| formula | symmetry | system | functional | remark | result |
|---|---|---|---|---|---|
| alpha-quartz germanium(IV) oxide | P3121, No. 152 | N_O-N_O complex, charge -1, spin 1/2, about C1 symmetry, nucleus: Ge with 3 O at 1.74 to 1.77 Å and 1 N at 1.81 Å, 1.81 Å from the atom with the most spin | r2SCAN on HSE06 geometries | this charge is never the stable one; the isotropic part lacks core polarization | a_iso(⁷³Ge) 20.9 MHz; ⁷³Ge dipolar hyperfine constant T (A∥ = a_iso + 2T) 0.58 MHz |
| B4 zinc monoxide | - | interstitial S diffusion, path: the lowest for long-range travel, charge 0 | r²SCAN | a rival form or path lies close; not checked against measurements | lowest principal value of the elastic dipole difference, saddle point minus orientation-averaged ground state (positive = expansive) -2.8 eV; ΔP_2 (ΔP_1 ≤ ΔP_2 ≤ ΔP_3), principal values of the saddle-point elastic dipole minus the orientation-averaged ground-state dipole, positive = expansive -2.2 eV; maximum eigenvalue of the elastic dipole difference P_saddle − ⟨P_gs⟩, with ⟨ ⟩ the average over orientations (positive = expansive) 5.7 eV |
| wurtzite AlN | P63mc | Ga on Al's site next to a vacancy of Al, charge 0, spin 3/2, about Cs symmetry, nucleus: N with 3 Al at 1.86 Å, 3.37 Å from the atom with the most spin | HSE | - | principal component of A(¹⁴N) with the smallest absolute value 1.40 MHz; nitrogen-14 hyperfine interaction tensor eigenvalue with the middle absolute value 1.43 MHz; largest-magnitude principal component of the nitrogen-14 hyperfine interaction 28.0 MHz; part of the ¹⁴N hyperfine constant a_iso due to core-electron spin polarization -9.01 MHz |
| β-Si3N4(0001) covered with NH2 (6.0 nm⁻²) and NH (6.0 nm⁻²) | - | band of the antisymmetric Si-N stretch of NH2 bonded to two Si (one mode per cell) at the reacting site after the step N-H* + MoF6 → N-MoF5* + HF, 1.5 nm² supercell | rev-vdW-DF2 | such values missed their lab check in r2SCAN+rVV10; other bonds also changed, which the equation doesn't show; the product may have lower forms; less sure, as it couples to atoms that were held | band position (harmonic approximation) 715 cm⁻¹ |
| clean rutile TiO2(110) slab | - | ordered monolayer of the carboxylic acid C11H5F17O2 (R-COOH → RCOO* + H*, R = 1H,1H,2H,2H-perfluorodecyl, H* on a surface anion) | optB88-vdW on rev-vdW-DF2 geometries | this kind of calculation missed its lab check; sensitive to the slab's thickness; at one density or more, protons moved, so the layer isn't quite the equation's product | most stable coverage by energy per molecule (among 2.09, 2.61 and 3.49) 2.61 molecules/nm² |
| HfO2:La (6.25 cat%) in the monoclinic P21/c phase with compensating V_O on 1.56% of sites | - | coherent with the (001) plane of the polar phase at -2% biaxial strain, in its own most stable orientation, one SQS supercell (Hf30La2O63) | r²SCAN | not checked against measurements | energy above the polar Pca2_1 film -22.2 meV per formula unit |
| bare GaN(10-10) | - | band of the antisymmetric Ga-N stretch of N bonded to three Ga and Hf (mixed with the skeletal bend at Ga bonded to four N; the 3rd highest in wavenumber of 3 such; 3 modes per cell) at the reacting site after the step Hf(NMe2)4 → Hf(NMe2)3* + NMe2*, 1.0 nm² supercell | r2SCAN+rVV10 | the product may have lower forms | ν̃_harm of the band's lowest-wavenumber component 487 cm⁻¹; highest harmonic normal-mode frequency within the band 499 cm⁻¹; ν̃_harm (E ⊥ surface) 490 cm⁻¹; infrared absorption wavenumber (harmonic approx., in-plane field) 496 cm⁻¹ |
| zinc-blende gallium monoarsenide | - | Te_As-V_Ga complex, charge 0, spin 1, about C3v symmetry, nucleus: As with 4 Ga at 2.45 to 2.47 Å, 4.11 Å from the atom with the most spin, mean of 3 alike | PBEsol on HSE06 geometries | the ground state is unsure; probably depends on the cell's size; the isotropic part lacks core polarization; in a test radical the isotropic part was over 25% off the all-electron value | A_iso(⁷⁵As) 4.24 MHz; axial hyperfine interaction parameter b for ⁷⁵As (where A∥ = a + 2b) 5.70 MHz |
| hafnium(IV) oxide | Pca21, No. 29 | Mg_Hf-Si_Hf complex, charge -1, spin 1/2, about C1 symmetry, nucleus: Si with 6 O at 1.75 to 1.89 Å, part of the defect, 1.75 Å from the atom with the most spin | HSE | this charge is never the stable one; the electron may be partly the host's own | local spin population from Voronoi analysis -0.013 electrons; l = 0 projected spin population in the atom's PAW sphere -0.004 electrons; p-orbital spin population in the atom's PAW sphere -0.008 electrons; d-orbital spin population in the atom's PAW sphere -0.002 electrons |
| rutile SnO2 | P42/mnm | Zn on Sn's site, net spin 2 μB at charge 0 and 1 μB at charge -1 | r²SCAN | the same atoms are lower as another defect; this method missed its lab check | (0/−) acceptor level above the valence band 0.18 eV; (0/−) acceptor level below the conduction band 1.60 eV |
| HfZrO4 | Pc | N on O's site next to Y on Zr's site, polar orthorhombic phase, Hf and Zr in alternate (001) planes, charge +1, spin 1/2, on the O site with 2 Hf and 1 Zr at a mean 2.11 Å, about C1 symmetry, nucleus: Hf with 6 O at 2.07 to 2.29 Å and 1 N at 2.23 Å, 2.23 Å from the atom with the most spin | PBEsol on HSE06 geometries | the isotropic part lacks core polarization | isotropic hyperfine coupling constant of ¹⁷⁷Hf 8.28 MHz; axial part (A∥ − A_iso)/2 of the ¹⁷⁷Hf hyperfine tensor 4.45 MHz |
| amorphous Zn2SiO4 | - | reaction Si-O + CH3OH → Si-OCH3 + H-O of one molecule with one Si-O bond, mean over 3 typical bonds | rev-vdW-DF2 on r2SCAN+rVV10 geometries | the same calculation in r2SCAN+rVV10 missed its lab check on reaction energies; a learned potential made the glass; the search is unsure in glasses with a metal; at some sites the attacked bond doesn't fully break; at some sites it includes a lasting rearrangement of the glass | E(product) − E(empty glass) − E(free molecule) 2.30 eV |
| single adsorbed cobalt atom on a pseudomorphic cobalt double layer supported on Rh(111) | - | - | transition-state theory on RPBE with PBEsol's prefactor | not checked against measurements; it's partly embedded in the top layer; the added element's arrangement is assumed; the prefactor is assumed, and may be tenfold off | exchange frequency per pathway with a surface atom at 25 °C 46000 s⁻¹; exchange frequency per pathway with a surface atom at 100 °C 2e+06 s⁻¹; exchange frequency per pathway with a surface atom at 250 °C 1.5e+08 s⁻¹; exchange frequency per pathway with a surface atom at 400 °C 1.6e+09 s⁻¹ |
| vitreous GeSe2 | - | one Kr atom, deepest energy well in a single cell, centered 1.89 Å from the closest atom of the undisturbed matrix, with a closest contact of 3.53 Å between Kr and Se | r2SCAN on r2SCAN+rVV10 geometries | not checked against measurements; a learned potential made the glass; counted from a lower form of the glass | incorporation energy relative to the isolated gas species (negative if bound) 0.08 eV |
| CuAu-I ordered InGaAs2 | P-4m2, No. 115 | interstitial He diffusion, an ordered alloy, path: the lowest for long-range travel within one plane, charge 0 | r²SCAN | a rival form or path lies close; not checked against measurements | migration volume ΔV_m = ∂E_m/∂P 2.2 Å^3; rate of change of the diffusion barrier with equibiaxial tensile strain in the (001) plane -10 meV/%; minimum strain derivative of the migration barrier over orientations, for tensile strain under uniaxial stress along [100] of the tetragonal cell -21 meV/%; highest slope of migration energy versus tensile strain among orientations, uniaxial stress along [100] (tetragonal axes) 11 meV/% |
| amorphous SiO2 on amorphous InGaZnO4 (model 2) | - | added F atom (bonded to 2 In at 2.25 to 2.37 Å with an angle of 102°; 1.9 Å into the amorphous InGaZnO4 from the interface) at an O vacancy with added F (charge +1; 1.9 Å into the amorphous InGaZnO4 from the interface) in a stack | r2SCAN ΔSCF on HSE06 geometries | atoms' shifts narrowly missed their lab check; one small model of the interface | F 1s BE vs. amorphous InGaZnO4 VBM (calibrated to one measured line) 683.43 eV |
| the gas-phase ligand exchange RhF6 + In(CH3)3 → Rh(CH3)F5 + In(CH3)2F | - | - | ωB97X-D3(BJ) | - | r_In–F (new bond in product 2) 1.98 Å; MBO of the newly formed In–F bond in product 2 0.78; net charge on In in the second product from Hirshfeld population analysis 0.68 e |
| interstitial C near the interface of SiO2 on 4H-SiC(1-100) | - | 1.2 Å into the amorphous SiO2 from interface 2, bonded to 1 C + 3 Si at charge +2, bonded to 4 Si at charge -2 | HSE | one site in one model; the defect moves or rebonds away from this site | net magnetic moment (spin only) in charge state +1 1 Bohr magnetons; shortest interatomic distance from the C atom to a bonded neighbour, Si, charge state +1 1.837 Å; Q(C) from IAO analysis, charge state +1 -1.11 e; max. Hirshfeld spin per atom (C, q = +1) 0.57 Bohr magnetons |
| bilayer of GaSe-type GaInTe2 (Te-In-Ga-Te from the bottom) on GaSe-type GaInTe2 (Te-Ga-In-Te from the bottom) in AbbA CbbC stacking | - | registry given bottom first, anions in caps | optB86b-vdW | not checked against measurements | ω_shear (rigid layers) 13.0 cm⁻¹; layer-breathing mode (LBM) frequency for rigid layers 20.3 cm⁻¹ |
| amorphous indium zinc oxide with an atomic In:Zn ratio of 2:1 | - | O atom (bonded to 3 In and 1 Zn at 2.08 to 2.50 Å), pristine structure from quench run 5 | r2SCAN with semicore states | such values missed their lab check; a learned potential made the glass | electric quadrupole coupling constant C_Q of the O-17 nucleus 3.52 MHz |
| H/Si(100)-(2×1) (1 ML, one H per dimer atom) | - | surface Si atom (bonded to 4 Si, and to Ni of the adsorbate; 1.1 Å below the adsorbate-free surface's top heavy atom) beside the adsorbed product of the step Si-H* + Ni(acac)2 → Si-Ni(acac)* + Hacac, surface concentration Γ = 0.85 nm⁻² | r2SCAN+rVV10 | the product may have lower forms | smallest bonded Si–Si distance 2.37 Å; Si-Si bond length (max) 2.44 Å; d(Si–Ni_ads) 2.37 Å |
| gaseous TaEtCl3 | - | name: trichloro(ethyl)tantalum | binary-encounter-Bethe (BEB) theory on G0W0 levels//ωB97X-D3(BJ) | not checked against measurements | ionization rate constant K_iz for Maxwellian electrons at T_e = 2 eV 6.9e-16 m³/s; ionization rate constant K_iz for Maxwellian electrons at T_e = 3 eV 4.9e-15 m³/s; ionization rate constant K_iz for Maxwellian electrons at T_e = 5 eV 3.1e-14 m³/s; ionization rate constant K_iz for Maxwellian electrons at T_e = 10 eV 1.6e-13 m³/s |
| amorphous In-Zn oxide (In:Zn = 1:2) | - | In atom (with a share of the trapped electrons; neighbours O at 2.13, 2.14 and 2.16 Å; nearest metal Zn at 2.72 Å; 1.57 Å from the defect) at an O vacancy with one H 2.5 Å away (charge -1; as H on metal; the missing O was bonded to 1 In and 3 Zn; the metals nearest to the vacant site are In at 1.6 Å, Zn at 1.8 Å, Zn at 1.8 Å, Zn at 2.1 Å and In at 3.4 Å) | HSE06 ΔSCF on r2SCAN geometries | not checked against measurements; a learned potential made the glass; it may ionize in a larger cell; metals trap two of the electrons, and in HSE06 such forms are almost never as stable as charge +1; without the cell's charged background, about 0.2 eV higher per unit of positive charge | ΔBE(In 3d) relative to the In mean in the defect-free film -0.24 eV |
| hexagonal lanthanum sesquioxide | - | point defect Fe_La, charge +1, spin 3, about Cs symmetry, nucleus: La with 7 O at 2.31 to 2.68 Å, 5.97 Å from the atom with the most spin | r2SCAN on HSE06 geometries | - | local spin population from Voronoi analysis 0.011 electrons |